Computed values

## Cu2HgSiSe4 (I-42m)
HISS results
volume: 22.5 A^3/atom